Calculated properties

With r²SCAN+rVV10, we obtain for a film of cubic LaH2(111) on hexagonal Ti(10-11), fit 3 a work of separation (WoS) of 2.12 J/m^2, a minimum distance across the interface d_min of 1.94 Å and a Φ(LaH2) − Φ(Ti) of -1.40 eV.